Simulation summary

VSnSe4 (space group P3m1, no. 156), cell parameters taken from VSnS4 / DFT-LDA / N(E) within ~0.2 eV of EF 0.456 states/eV per atom / spin polarisation near the Fermi level 5.56 % / maximum site-projected spin moment 0.694 μ_B